Crystal; Symmetry; Case; Method; Remark; Result
a free-standing (101) film of 8 cation layers cut from tetragonal (P42/nmc) HfO2; -; indexed on a 3.6 × 3.6 × 5.2 Å cell, with 4 × (O replaced by 2 F) on each face per 45 Å² cell; r²SCAN+rVV10; "not checked against measurements; it may have no barrier to the lower form; only metastable"; "mean bond length in cation plane 7 from the higher-E_vac surface 2.112 angstrom; mean bond length in cation plane 8 from the higher-E_vac surface 2.115 angstrom"
anatase TiO2 co-doped with 2 Al substituting for Ti and 2 interstitial Li per 8 formula units; -; lowest-energy config. found, stress = 0, SG P-4m2, ideal anatase axes, a ≤ b; PBEsol; the same calculation in PBEsol on the r2SCAN+rVV10 structure missed its lab check; "electronic contribution to the permittivity along a 6.08; ε_∞ along b 6.08; c-axis electronic dielectric constant 5.22"
N dangling bond with three Ga back bonds close to the interface of HfO2 on (0001) GaN; -; 1.1 Å into the GaN from interface 2, the N face, (000-1), of GaN against HfO2, total charge 0, reaction: N• + H2 → N-H + H; HISS; "one path at one site in one model; the released atom ends up bonded, not free; may include a change elsewhere in the stack; the start is hardly a minimum; not checked against measurements"; IS energy referenced to the separated reactants, neutral dangling bond and gas-phase H2 0.71 eV
vacant O site in a stack of non-crystalline HfO2 between TiN(001) contacts with 5.2×10¹⁴ more O atoms per cm²; -; N = 8.6×10¹³ cm⁻², a-HfO2 site coordinated to 4 Hf, 7.8 Å from the electrode's outermost plane at interface 1; LAK; "one site in one model; the defect moves or rebonds away from this site; includes another atom's leaving its site"; "defect charge state in electronic equilibrium with the electrode 2 e; electron transfer to the electrode from the defect (QTAIM/Bader), number of electrons 0.64"
SrHfO3 perovskite (1 Sc replacing Hf, 1 H interstitial, 8-f.u. cell); -; energetically preferred among sampled configurations, mechanically free, P1 structure; r²SCAN+rVV10; not checked against measurements; "O contribution to the valence band maximum 0.93; Hf weight at the conduction band minimum (CBM) 0.79; Sr weight at the conduction band minimum (CBM) 0.10; O weight at the conduction band minimum (CBM) 0.06; Sc weight at the conduction band minimum (CBM) 0.05"
wurtzite AlN alloyed with B at 8.33% of the cation sites; -; (0001)-oriented film at +2% biaxial strain, single Al44B4N48 special quasirandom structure, lowest unconstrained polarization-switching path found for 48 formula units; HSE06 on r²SCAN+rVV10 geometries; -; calculated band gap (at the transition state) 4.94 eV
zinc blende GeSi; F-43m, cubic; substitutional In on the Ge site, ordered approximant, net defect charge -1 e, 1×10²⁶ defects/m³, e-ph scattering omitted; PBEsol (partly with r²SCAN force constants) + T-matrix and Boltzmann transport; "the same calculation in r2SCAN missed its lab check on dopants that give free carriers; the real, disordered material conducts heat much less well"; "LTC at 300 K with the defect modelled solely by its mass difference ΔM 77.3 W m-1 K-1; phonon thermal conductivity at 300 K with defect-induced force-constant changes but no mass difference 76.8 W m-1 K-1"
ionizing electron–MnCl(CO)5 collision in the gas phase that yields the MnCl(CO)4 cation, a neutral CO fragment and 2 free electrons; -; -; B2GP-PLYP-D3(BJ)//ωB97X-D3(BJ); not checked against measurements; 0 K thermochemical threshold energy 9.78 eV
gaseous FeBr; -; name: iron monobromide; binary-encounter-Bethe (BEB) theory on Hartree-Fock orbitals with an ωB97M-V threshold; "not checked against measurements; Hartree-Fock's electronic state may differ from DFT's; a ground state's spin is unsure"; "Maxwellian electron-impact ionization rate coefficient at T_e = 2 eV 6e-16 m³/s; Maxwellian electron-impact ionization rate coefficient at T_e = 3 eV 3.6e-15 m³/s; Maxwellian electron-impact ionization rate coefficient at T_e = 5 eV 1.8e-14 m³/s; Maxwellian electron-impact ionization rate coefficient at T_e = 10 eV 7.3e-14 m³/s"
gas-phase dissociation Al(NEtMe)3⁺ → Al(NEtMe)2 + NEtMe⁺ (rearranged); -; -; ωB97M-V//ωB97X-D3(BJ); not checked against measurements; dissociation energy D_0 1.89 eV
H-covered 2×2 GaN(0001) with adsorbed N adatoms; -; "reaction GaCl3(g) + H* → GaCl2* + HCl(g) (exchange with a surface group; the molecule's Cl atom bonds to the surface group's H atom, and the rest of the molecule stays on the surface) at a surface N adatom, A = 1.05 nm² per surface cell"; transition-state theory on r²SCAN+rVV10; "not checked against measurements; the products lie above the transition state; the saddle may be that of another motion"; "log10(k/s⁻¹) from the adsorbed state at 700 °C -2.6; log10(k/s⁻¹) from the adsorbed state at 900 °C 0.3; log10(k/s⁻¹) from the adsorbed state at 1100 °C 2.3"
elemental Mo in bulk form; Im-3m; etch reaction Mo(s) + HCOOH(g) → Mo(HCOO)(g) + 0.5 H2(g); RPBE//r²SCAN+rVV10; only r2SCAN+rVV10 has a lab check's verdict; total reaction energy per atom removed 4.73 eV
α-aluminium oxide; -; interstitial H next to an O self-interstitial, charge 0, spin 1/2, about C1 symmetry, nucleus: Al with 6 O at 1.82 to 2.04 Å, 2.31 Å from the atom with the most spin; HSE06; "this charge is never the stable one; the isotropic part lacks core polarization"; "²⁷Al isotropic hyperfine coupling constant -13.0 MHz; ²⁷Al dipolar hyperfine coupling b (A_∥ = a_iso + 2b) 0.76 MHz"
amorphous In-Zn oxide (In:Zn = 1:3); -; "Zn atom (bonded to 4 O; 3.82 Å from the defect) at interstitial H (charge +1; as a hydroxyl; nearest metals Zn at 2.4 Å, Zn at 2.4 Å, Zn at 2.4 Å, In at 2.5 Å and In at 2.7 Å)"; LAK on r²SCAN geometries; "such values missed their lab check; a learned potential made the glass; the sign means little, as η is near 1"; ⁶⁷Zn C_Q 16.5 MHz
butanal adsorbed on 4H-SiC(0001), with one OH on each top Si atom; -; adsorbed as the whole molecule, 1.02 per square nanometre; ωB97M-V//r²SCAN+rVV10; "not checked against measurements; an idealized termination"; E_ad (negative values indicate attraction to the surface) -0.52 eV
V_N defect in the interface region of Si4O5N2 on Si(001); -; d = 0.4 Å from interface 1 into a-Si4O5N2, local coordination 3 × Si; HSE06; "one site in one model; this method missed its lab check"; isotropic Si-29 hyperfine coupling constant of the atom with the largest spin density, charge state 0 -229.8 MHz